Computed values

Bi5SbSe4Te5 (Cm), +1.2% biaxial strain in the (001) plane / PBE+D3(BJ) (remark: doubtful: the gap is so narrow that the bands may be crossed or inverted) / theoretical smallest direct gap: 0.142 eV
wurtzite germanium carbide, at 3 gigapascals / DFT (PBEsol) / theoretical smallest direct gap: 3.017 eV